the Al-rich 1/2[1 -1 1](1 0 0) APB in CsCl-type RuAl was studied in LAK + Landauer transport (remark: the same calculation in r2SCAN missed its lab check on pure metals' clean boundaries), where its specific resistance equals 1.88 fΩ m², its mean electron reflection probability equals 70.3 % and its Landauer conductance per area equals 0.3737 ×10¹⁵ S/m².
Within PBEsol + Landauer transport, the Σ21 (4-21)[11-2] symmetric tilt grain boundary in rock-salt TiN (remark: the same calculation in r2SCAN missed its lab check on pure metals' clean boundaries) is found to have a specific resistance of 1.63 fΩ m², a mean electron reflection probability of 67.0 % and a Landauer conductance per area of 0.4121 ×10¹⁵ S/m².
Within r2SCAN + Landauer transport, fcc Cu(111) capped by fcc Ir(111) (listed from the bottom up, coherent, strained by up to 3.8%, close-packed rows parallel) (remark: this method missed its lab check; an idealized interface) is found to have a specific resistance of 0.431 fΩ m², a mean electron reflection probability (incident from the lower Cu) of 20.0 %, a mean electron reflection probability (incident from the upper Ir) of 56.2 % and a Landauer conductance per area of 0.8831 ×10¹⁵ S/m².
Within LAK + Landauer transport, the Σ9 (110)/(-7-78)[1-10] asymmetric tilt grain boundary in bcc W (remark: the same calculation in r2SCAN missed its lab check) is found to have a specific resistance of 2.09 fΩ m², a mean electron reflection probability (incident from the (110) grain) of 58.8 %, a mean electron reflection probability (incident from the (-7-78) grain) of 61.1 % and a Landauer conductance per area of 0.2873 ×10¹⁵ S/m².
Within PBEsol + Landauer transport, the Σ9 (552)/(-1-12)[1-10] asymmetric tilt grain boundary in CsCl-type NiAl (remark: the same calculation in r2SCAN missed its lab check on pure metals' clean boundaries; may depend on the cell's size) is found to have a specific resistance of 0.839 fΩ m², a mean electron reflection probability (incident from the (552) grain) of 47.1 %, a mean electron reflection probability (incident from the (-1-12) grain) of 46.7 % and a Landauer conductance per area of 0.5594 ×10¹⁵ S/m².
Within LAK + Landauer transport, the Mo-terminated A15 Mo3Al(001) / 7 atomic planes of N-terminated rock-salt TiN(111) / Mo-terminated A15 Mo3Al(001) junction (listed from the bottom up, matched at 3:10:3 surface cells, strained by up to 3.1%, close-packed rows parallel) (remark: the same calculation in r2SCAN missed its lab check on sharp joins of pure metals; an idealized interface; may not be converged; a lower structure may exist) is found to have a specific resistance of 5.03 fΩ m², a mean electron reflection probability of 75.5 % and a Landauer conductance per area of 0.1502 ×10¹⁵ S/m².
an asymmetric grain boundary in FeB-type TiSi with boundary planes (0 0 -1) and (0 2 -3) and a misorientation angle of 42° was studied in PBEsol + Landauer transport (remark: the same calculation in r2SCAN missed its lab check on pure metals' clean boundaries; sensitive to the cell, as the crystal has few channels; may not be converged), where its specific resistance equals 7.84 fΩ m², its mean electron reflection probability (incident from the (0 0 -1) grain) equals 64.9 %, its mean electron reflection probability (incident from the (0 2 -3) grain) equals 66.5 % and its Landauer conductance per area equals 0.08381 ×10¹⁵ S/m².
the symmetric tilt grain boundary in hcp Hf with tilt axis [1-100] and grain boundary plane (11-25) was studied in r2SCAN + Landauer transport (remark: this method missed its lab check; a lower structure may exist; may depend on the cell's size), where its specific resistance equals 2.96 fΩ m², its mean electron reflection probability equals 62.5 % and its Landauer conductance per area equals 0.2116 ×10¹⁵ S/m².
the Ti-terminated C49 TiSi2(010) / 3.2 O atoms per nm² / Si2-terminated C49 TiSi2(010) junction (listed from the bottom up, close-packed rows parallel) was studied in PBEsol + Landauer transport (remark: the same calculation in r2SCAN missed its lab check on sharp joins of pure metals; an idealized interface; may not be converged), where its specific resistance equals 10.6 fΩ m², its mean electron reflection probability equals 70.2 % and its Landauer conductance per area equals 0.06631 ×10¹⁵ S/m².
Within PBEsol + spin-orbit coupling + Landauer transport, the W2N (fcc metal with ordered N in half of its octahedral holes)(001) / fcc Cu(111) junction (listed from the bottom up, matched at 3:10 surface cells, strained by up to 1.1%, each crystal's close-packed rows turned from the last one's by 14°) (remark: the same calculation in r2SCAN missed its lab check on sharp joins of pure metals; an idealized interface; may not be converged) is found to have a specific resistance of 2.97 fΩ m², a mean electron reflection probability (incident from the lower W2N) of 66.0 %, a mean electron reflection probability (incident from the upper Cu) of 78.2 % and a Landauer conductance per area of 0.2429 ×10¹⁵ S/m².
the hcp Ti(0001) / C11b MoSi2(110) junction (listed from the bottom up, matched at 7:3 surface cells, strained by up to 0.5%, each crystal's close-packed rows turned from the last one's by 19°) was studied in LAK + Landauer transport (remark: the same calculation in r2SCAN missed its lab check on sharp joins of pure metals; an idealized interface; may not be converged; sensitive to the cell, as the crystal has few channels), where its specific resistance equals 11.8 fΩ m², its mean electron reflection probability (incident from the lower Ti) equals 91.1 %, its mean electron reflection probability (incident from the upper MoSi2) equals 44.5 % and its Landauer conductance per area equals 0.05727 ×10¹⁵ S/m².
Within r2SCAN + Landauer transport, the interface between NaCl-type TiN(001) and fcc Al(111) (listed from the bottom up, matched at 10:12 surface cells, strained by up to 3%, close-packed rows parallel) (remark: this method missed its lab check on sharp joins of pure metals; an idealized interface) is found to have a specific resistance of 1.08 fΩ m², a mean electron reflection probability (incident from the lower TiN) of 53.3 %, a mean electron reflection probability (incident from the upper Al) of 60.7 % and a Landauer conductance per area of 0.5268 ×10¹⁵ S/m².
the asymmetric 26.5° grain boundary (7 -12 4)/(-13 -6 2) (Σ19) in fcc Cu was studied in PBEsol + Landauer transport (remark: the same calculation in r2SCAN missed its lab check; may depend on the cell's size; may not be converged), where its specific resistance equals 0.186 fΩ m², its mean electron reflection probability (incident from the (7 -12 4) grain) equals 17.2 %, its mean electron reflection probability (incident from the (-13 -6 2) grain) equals 18.0 % and its Landauer conductance per area equals 0.9470 ×10¹⁵ S/m².
the Σ21 (4-21)[11-2] symmetric tilt grain boundary in fcc Au was studied in PBEsol + Landauer transport (remark: the same calculation in r2SCAN missed its lab check), where its specific resistance equals 0.263 fΩ m², its mean electron reflection probability equals 18.9 % and its Landauer conductance per area equals 0.7167 ×10¹⁵ S/m².
Within PBEsol + Landauer transport, the Σ17(530)[001] STGB in fcc Rh (remark: the same calculation in r2SCAN missed its lab check) is found to have a specific resistance of 0.361 fΩ m², a mean electron reflection probability of 45.7 % and a Landauer conductance per area of 1.268 ×10¹⁵ S/m².
bcc-Mo(110)/W2N/bcc-Mo(110) with a roughly 10 Å melt-quenched W2N layer (mean of 3 small samples, listed from the bottom up, close-packed rows parallel) was studied in r2SCAN + Landauer transport (remark: this method missed its lab check on sharp joins of pure metals; a learned potential made the glass; the film has reacted with the leads), where its specific resistance equals 3.10 fΩ m².
the Σ17 (223)[1-10] symmetric tilt grain boundary in bcc Nb was studied in PBEsol + Landauer transport (remark: the same calculation in r2SCAN missed its lab check), where its specific resistance equals 0.515 fΩ m², its mean electron reflection probability equals 49.4 % and its Landauer conductance per area equals 0.9594 ×10¹⁵ S/m².
the fcc Cu(111) / one sheet of graphene / hcp Ru(0001) junction (listed from the bottom up, matched at 16:16:13 surface cells, strained by up to 1.8%, each crystal's close-packed rows turned from the last one's by 0° then 14°, taking the sheet's zigzag rows) was studied in r2SCAN + Landauer transport (remark: this method missed its lab check on sharp joins of pure metals; an idealized interface), where its specific resistance equals 3.90 fΩ m², its mean electron reflection probability (incident from the lower Cu) equals 80.9 %, its mean electron reflection probability (incident from the upper Ru) equals 87.1 % and its Landauer conductance per area equals 0.2154 ×10¹⁵ S/m².
Co substituting for Si at the asymmetric 61.9° grain boundary (1 -5 5)/(-7 -1 1) (Σ17) in fluorite CoSi2 (lowest arrangement found, 7.93 antisite atoms per nm²) was studied in PBEsol + Landauer transport (remark: the same calculation in r2SCAN missed its lab check on pure metals' clean boundaries; a lower structure may exist; without spin, though a magnetic state lies lower; may not be converged), where its specific resistance equals 3.34 fΩ m², its mean electron reflection probability (incident from the (1 -5 5) grain) equals 72.9 %, its mean electron reflection probability (incident from the (-7 -1 1) grain) equals 72.7 % and its Landauer conductance per area equals 0.2183 ×10¹⁵ S/m².
Within LDA + Landauer transport, the bcc Mo(110) / 45.5 O atoms per nm² / hcp Ru(0001) junction (listed from the bottom up, matched at 14:15 surface cells, strained by up to 1.4%, each crystal's close-packed rows turned from the last one's by 11°) (remark: the same calculation in r2SCAN missed its lab check on sharp joins of pure metals; an idealized interface; its magnetic state is unsure; a lower structure may exist) is found to have a specific resistance of 6.37 fΩ m², a mean electron reflection probability (incident from the lower Mo) of 88.6 %, a mean electron reflection probability (incident from the upper Ru) of 91.5 % and a Landauer conductance per area of 0.1413 ×10¹⁵ S/m².
a pair of C49-ZrSi2(001) leads joined through 2.4 × 10¹⁴ atoms cm⁻² of oxygen (listed from the bottom up, close-packed rows parallel) was studied in PBEsol + Landauer transport (remark: the same calculation in r2SCAN missed its lab check on sharp joins of pure metals; an idealized interface; may not be converged), where its specific resistance equals 1.07 fΩ m², its mean electron reflection probability equals 28.9 % and its Landauer conductance per area equals 0.2709 ×10¹⁵ S/m².
Within LAK + Landauer transport, the bcc Mo(110) / MnP-type NiSi(010) junction (listed from the bottom up, matched at 12:3 surface cells, strained by up to 1%, each crystal's close-packed rows turned from the last one's by 22°) (remark: the same calculation in r2SCAN missed its lab check on sharp joins of pure metals; an idealized interface) is found to have a specific resistance of 2.04 fΩ m², a mean electron reflection probability (incident from the lower Mo) of 73.3 %, a mean electron reflection probability (incident from the upper NiSi) of 46.4 % and a Landauer conductance per area of 0.2935 ×10¹⁵ S/m².
the bcc W(110) / C2/m CuAl(010) junction (listed from the bottom up, matched at 19:2 surface cells, strained by up to 0.4%, each crystal's close-packed rows turned from the last one's by 2°) was studied in LAK + Landauer transport (remark: the same calculation in r2SCAN missed its lab check on sharp joins of pure metals; an idealized interface), where its specific resistance equals 3.26 fΩ m², its mean electron reflection probability (incident from the lower W) equals 70.2 %, its mean electron reflection probability (incident from the upper CuAl) equals 66.5 % and its Landauer conductance per area equals 0.2099 ×10¹⁵ S/m².
Within PBEsol + Landauer transport, the hcp Ru(0001) / D019 Al3Y(0001) junction (listed from the bottom up, matched at 16:3 surface cells, strained by up to 0.4%, each crystal's close-packed rows turned from the last one's by 30°) (remark: the same calculation in r2SCAN missed its lab check on sharp joins of pure metals; an idealized interface) is found to have a specific resistance of 1.69 fΩ m², a mean electron reflection probability (incident from the lower Ru) of 78.9 %, a mean electron reflection probability (incident from the upper Al3Y) of 38.8 % and a Landauer conductance per area of 0.3480 ×10¹⁵ S/m².